First-principles data

With PBEsol on HSE06 geometries, we obtain for the (V_N + H_i) complex in c-boron nitride (charge +1, spin 1/2, about C3v symmetry, nucleus: B with 4 N at 1.55 to 1.56 Å, 3.51 Å from the atom with the most spin, mean of 3 alike) an isotropic component of the boron-11 hyperfine interaction of 6.87 MHz, an A_dip(¹¹B) (A∥ = A_iso + 2A_dip) of 1.08 MHz, a nuclear quadrupole coupling constant of ¹¹B of -0.08 MHz and a spin density integrated over the atom's Voronoi cell of 0.008 electrons.